Simulation summary

Compound & Space group & System & Theory & Remark & Result \\
\hline
CF₄ adsorbed on the clean W(110) surface & - & molecular adsorption, coverage 0.88 nm⁻² & vdW-DF2 & the same calculation in r2SCAN+rVV10 missed its lab check & adsorption energy E_ads (negative = exothermic) -0.16 eV \\
IGZO (InGaZnO₄) & P2/m & F–N complex (F_O–N_O), Ga and Zn ordered in rows, charge +1, spin 1/2, on the O site with 2 Ga and 2 Zn at a mean 2.03 Å and the O site with 3 In and 1 Zn at a mean 2.12 Å, about Cs symmetry, nucleus: Zn with 3 O at 1.94 to 2.15 Å, 1 N at 1.95 Å and 1 F at 2.20 Å, 1.95 Å from the atom with the most spin & PBEsol on HSE06 geometries & - & quadrupole coupling constant of ⁶⁷Zn 27.6 MHz; net spin within the atom's Voronoi cell 0.011 electrons \\
gallium antimonide (GaSb) & F4̄3m & extrinsic stacking fault on (111) & LDA on r2SCAN geometries & - & change in electron potential energy across the fault in the direction of the cation face -0.019 eV \\
gaseous AlFBr2 & - & name: dibromofluoroaluminium & ωB97M-V//ωB97X-D3(BJ) & not checked against measurements & vertical electron affinity (VEA) 0.20 eV; adiabatic electron affinity (AEA) 1.27 eV; anion vertical detachment energy 2.47 eV \\
α-cristobalite SiO2(101) with 4.9 single silanols per nm² & - & C atom (in C7H13HfN2; bonded to 3 H and N; one of 2 alike) of the adsorbed product of the step O-Hf(C5H5)(NMe2)2* + NH3 → O-Hf(C5H5)(NH2)(NMe2)* + HNMe2 (earlier: HfCp(NMe2)3 binds at O-H and loses NMe2 as HNMe2), coverage 0.61 per nm² & r2SCAN ΔSCF on r2SCAN+rVV10 geometries & its lab check passed, but had no case like this; the product may have lower forms & C 1s BE (vs. E_vac of the adsorbate-free surface, one-point calibration to experiment) 291.20 eV \\
Cu segregant at the O-terminated Rh(111)/SiO₂(0001) coincidence interface (SiO₂ as α-quartz) & - & one solute atom per 0.81 nm², with SiO₂ strained -1.5% and -1.5% to fit a 13:4 surface-cell match at 13.9° rotation & DFT-r2SCAN & not checked against measurements; an idealized interface, with no sites tried inside the SiO2 & segregation energy at the most stable site, relative to a substitutional site in bulk Rh (negative = favorable segregation) -0.55 eV \\
clean (0001) facet of Ru & - & tricarbonyl(trimethylenemethane)ruthenium adsorbed on a full inhibitor layer of acetylacetone (enol) (bound by Hacac → C5H7O2* + ½ H2; 2.5 per nm²), less one molecule per cell,, 1.57 nm² surface unit cell & r2SCAN+rVV10 & not checked against measurements; it binds more strongly between the inhibitors & ΔE_ads for the molecularly adsorbed state (negative = stable) -0.80 eV \\
C interstitial in the (131) twin boundary of TiSi₂ with the C54 structure & - & 1 solute atom per 0.73 nm², axes chosen with a < b < c & DFT-r2SCAN & not checked against measurements & Δ(2γ_int) per solute atom in the Rice-Wang model, solute in the as-cleaved position (negative = embrittling) 0.06 eV; work of separation with solute minus that without, per area (solute not moved to another surface site after cleavage) 0.01 J/m^2; free-surface segregation energy from an interstitial site in bulk TiSi₂ (negative if bound), solute left where the cleavage finds it -1.23 eV \\
F⁻-induced Ge–H bond scission in the SiGe model cluster Ge(SiH₃)(OH)₂–H in water & - & 3 additional explicit H₂O, etchant at 1 mol L⁻¹, associative reaction path & ωB97M-V/SMD//B3LYP-D4 & this method missed its lab check & ΔG of the reactant complex vs. separated reactants (25 °C) 26.2 kJ mol⁻¹; Gibbs energy of activation Δ‡G for TS1 measured from the isolated reactants (formation of the Ge-F bond, 25 °C) 43.9 kJ mol⁻¹; Gibbs free energy at 25 °C of adduct intermediate Int1 referenced to the infinitely separated reactants 36.9 kJ mol⁻¹; relative Gibbs energy ΔG of INT2 (bond cleaved, incoming group bound to the central atom, 25 °C, separated reactants as zero) 132.9 kJ mol⁻¹; ΔG of the product complex vs. separated reactants (25 °C) 4.3 kJ mol⁻¹ \\
substitutional P at the Al site of the Σ5 (310)[001] symmetric tilt grain boundary in CsCl-type IrAl & - & most open Al substitutional site, solute coverage 1/0.85 nm⁻² & DFT-r2SCAN & not checked against measurements & segregation energy relative to a substitutional site in bulk IrAl (negative = favorable segregation) -1.34 eV \\
F–H bond scission in adsorbed HF on Rh(111) with a F precoverage of 13.9 × 10^14 cm⁻² & - & 1.01 nm² surface supercell & harmonic transition-state theory on r2SCAN+rVV10//rev-vdW-DF2 & the same calculation in rev-vdW-DF2 missed its lab check on clean surfaces' barriers; an adsorbed atom has sunk below the surface; the products may have a lower form, or attract; the slab's lower magnetic state isn't used & base-10 logarithm of the per-site reverse rate constant in s⁻¹ at 300 °C and unit coverages 12.5 \\
amorphous oxide with a metal composition of In:Ga:Zn = 1:1:2 & - & O atom (neighbours Ga at 1.86 Å (which has 4 O), Zn at 1.97 Å (4 O), In at 2.04 Å (5 O); 3.13 Å from the defect) at an O vacancy (charge 0; the missing O was bonded to 1 In and 2 Ga; nearest metals Ga at 1.5 Å, Ga at 1.6 Å, In at 2.3 Å, Zn at 3.1 Å and Ga at 3.4 Å), broadening of 1 eV, energy axis shifted so the ZnO peak matches experiment & r2SCAN with half a core hole & not checked against measurements; a learned potential made the glass & absolute height of the 1st of 2 peaks in the oxygen K-edge absorption spectrum 1.12 Mb; σ_abs at O K-edge peak 2 of 2 0.64 Mb \\
reaction of Sc(OH)₂(H₂O)–NHSc(OH)₂(H₂O) (model compound for ScN) with HF and the H₃O⁺ ion that cleaves the Sc–N linkage in water & - & via initial addition of the incoming ligand to the metal, 1 M etchant as a preformed complex, 3 added explicit waters & PBE0-D3(BJ)/SMD//B3LYP-D4 & this method missed its lab check; includes the metal's uptake of water; the metal may hold too few waters; forms with a further bridge, which can be much lower, were left out & ΔG of the reactant complex vs. separated reactants (25 °C) -135.8 kJ mol⁻¹; Gibbs energy of activation Δ‡G for TS1 measured from the isolated reactants (formation of the Sc-F bond, 25 °C) -100.5 kJ mol⁻¹; relative free energy of the pre-cleavage intermediate carrying a new non-aqua ligand on the metal (25 °C, sum of isolated reactants set to zero) -163.1 kJ mol⁻¹; ΔG of the product complex vs. separated reactants (25 °C) -197.1 kJ mol⁻¹ \\
zinc-blende GaAs & F-43m & vacancy of As next to a vacancy of Ga, charge -1, spin 1/2, about Cs symmetry, nucleus: Ga with 4 As at 2.45 to 2.47 Å, 4.07 Å from the atom with the most spin & DFT-HSE06 & this charge is never the stable one & net spin within the atom's Voronoi cell 0.022 electrons; atomic s spin population ρ_s (PAW sphere) 0.006 electrons; PAW-sphere p spin population of the atom 0.011 electrons; integrated d spin density inside the atomic PAW sphere 0.003 electrons \\
aqueous cleavage of the Si-B bond of SiH2(OH)-BH3⁻ (a cluster model of boron-doped silicon) by F⁻ & - & direct reaction in 1 M etchant without forming an adduct, 3 extra explicit solvent waters & ωB97M-V/SMD//B3LYP-D4 & this method missed its lab check; continuum solvation is poor at so high a charge & ΔG of the reactant complex vs. separated reactants (25 °C) 24.6 kJ mol⁻¹; Gibbs free energy of the first transition state (H transfer) relative to the separated reactants at 25 °C 158.0 kJ mol⁻¹; relative Gibbs energy of the intermediate (bond unbroken, 25 °C, separated reactants = 0) 74.6 kJ mol⁻¹; Gibbs energy of the second transition state relative to the separated reactants (Si-F forms and Si-B breaks, 25 °C) 90.4 kJ/mol; ΔG of the product complex vs. separated reactants (25 °C) -57.8 kJ mol⁻¹ \\
a 5-atom Ta cluster on TiN(111), with a full layer of O in the places of the next N & - & unreacted with the surface & r2SCAN+rVV10 & this method missed its lab check; a larger cell may hold a lower, longer shape; rests on an intact structure that is metastable against reacting with the surface; an idealized termination; the flat form isn't level & energy of the heaped or upright form less the flat-lying form -1.04 eV \\